Crystal, System, Method, Remark, C_Q (e²qQ/h) of ⁷¹Ga [MHz]
amorphous InGaZnO4 quenched at 270 K/ps, "Ga atom (bonded to 4 O at 1.82 to 1.89 Å) (the highest in coupling of 3 such), defect-free, quenched sample 6", LAK on r2SCAN geometries, such values missed their lab check; a learned potential made the glass, 31.3